Simulation summary

Formula & Symmetry & Case & Method & Remark & Result \\
\hline
Pb2ZrTiO6 & P4mm & +1.5% uniaxial strain along [100], other dimensions held & PET-OMAD-S+D3(BJ) (machine-learned potential) & - & strain energy 2.102 meV per atom; longitudinal stress in uniaxial tension (+) or compression (−) 3.411 GPa \\
Si$_5$C$_3$ & P$\bar{4}$3m, no. 215 & (001) biaxial strain, ε = +1.5% & Tersoff (force field) & without LO-TO splitting & highest phonon wavenumber at q = 0 (without LO–TO splitting) 1439 1/cm \\